Simulation summary

formula; space group; functional; nearest-neighbour Np–Cl distance [Å]; nearest-neighbour Na–Cl distance [Å]; nearest-neighbour K–Cl distance [Å]
Cl6 K1 Na1 Np1; P-31c; r2SCAN+rVV10; 2.61; 2.77; 3.09